{"compound": "Zr2Ni2In", "space_group": "P42/mnm", "method": "r2SCAN", "absorption cross section per unit volume of a small sphere in water from 400 to 700 nm [μm²/μm³]": 13, "absorption cross section per unit volume of a small sphere in water from 700 to 1350 nm [μm²/μm³]": 4.9}
{"compound": "Ru2WAl", "space_group": "P4/mmm", "method": "r2SCAN", "absorption cross section per unit volume of a small sphere in water from 400 to 700 nm [μm²/μm³]": 9.4, "absorption cross section per unit volume of a small sphere in water from 700 to 1350 nm [μm²/μm³]": 4.3}
{"compound": "Y2AgTe", "space_group": "Cmcm, no. 63", "method": "r²SCAN+rVV10", "absorption cross section per unit volume of a small sphere in water from 400 to 700 nm [μm²/μm³]": 25, "absorption cross section per unit volume of a small sphere in water from 700 to 1350 nm [μm²/μm³]": 9.3}
{"compound": "V3AlH3", "space_group": "Pm-3n, no. 223", "method": "r2SCAN", "absorption cross section per unit volume of a small sphere in water from 400 to 700 nm [μm²/μm³]": 12, "absorption cross section per unit volume of a small sphere in water from 700 to 1350 nm [μm²/μm³]": 3.9}
{"compound": "CaMg2Sn2", "space_group": "I4/mmm, no. 139", "method": "r2SCAN", "absorption cross section per unit volume of a small sphere in water from 400 to 700 nm [μm²/μm³]": 11, "absorption cross section per unit volume of a small sphere in water from 700 to 1350 nm [μm²/μm³]": 3.5}
{"compound": "CaYZn2Al2", "space_group": "P-3m1, no. 164", "method": "r2SCAN", "absorption cross section per unit volume of a small sphere in water from 400 to 700 nm [μm²/μm³]": 20, "absorption cross section per unit volume of a small sphere in water from 700 to 1350 nm [μm²/μm³]": 5.8}
{"compound": "ScZn2In", "space_group": "Ama2, no. 40", "method": "r2SCAN", "absorption cross section per unit volume of a small sphere in water from 400 to 700 nm [μm²/μm³]": 14, "absorption cross section per unit volume of a small sphere in water from 700 to 1350 nm [μm²/μm³]": 4.5}
{"compound": "MgAgAu", "space_group": "Imm2, no. 44", "method": "r2SCAN", "absorption cross section per unit volume of a small sphere in water from 400 to 700 nm [μm²/μm³]": 29, "absorption cross section per unit volume of a small sphere in water from 700 to 1350 nm [μm²/μm³]": 1.5}
{"compound": "Co3Ga", "space_group": "Pmmn, no. 59", "method": "r2SCAN", "absorption cross section per unit volume of a small sphere in water from 400 to 700 nm [μm²/μm³]": 17, "absorption cross section per unit volume of a small sphere in water from 700 to 1350 nm [μm²/μm³]": 3.6}
{"compound": "Mg5Ga2Al", "space_group": "P6_3/mmc, no. 194", "method": "r2SCAN", "absorption cross section per unit volume of a small sphere in water from 400 to 700 nm [μm²/μm³]": 7.4, "absorption cross section per unit volume of a small sphere in water from 700 to 1350 nm [μm²/μm³]": 4.1}
{"compound": "Mg4In3Al", "space_group": "P4/mmm, no. 123", "method": "r2SCAN", "absorption cross section per unit volume of a small sphere in water from 400 to 700 nm [μm²/μm³]": 6.0, "absorption cross section per unit volume of a small sphere in water from 700 to 1350 nm [μm²/μm³]": 1.3}
{"compound": "TiNb2Zn", "space_group": "P4/mmm, no. 123", "method": "r2SCAN", "absorption cross section per unit volume of a small sphere in water from 400 to 700 nm [μm²/μm³]": 11, "absorption cross section per unit volume of a small sphere in water from 700 to 1350 nm [μm²/μm³]": 4.2}